| compound | case | theory | remark | solution energy (from the free gas, negative if bound) [eV] |
|---|---|---|---|---|
| densified amorphous SiO2 | one Xe atom, at one cell's lowest site, centred 2.68 Å from the nearest atom of the undisturbed glass, closest contact Xe to O 3.12 Å | PBE0-D3(BJ) on r2SCAN+rVV10 geometries | not checked against measurements; the glass is a bond-switching model | 0.08 |